Calculated properties

At the HSE06 ΔSCF on r2SCAN geometries level, Li at an interstitial site paired with a substitutional Be impurity at the Ga site in β-Ga₂O₃ (#12) (charge 0, on the Ga site with 4 O at 1.84 to 1.87 Å, atom: Be with 3 O at 1.55 to 1.59 Å and 1 Li at 2.27 Å, part of the defect) (remark: such values missed their lab check, which had only other elements) shows a ΔEB(Be 1s) relative to Be_Ga (q = -1) of 0.52 eV.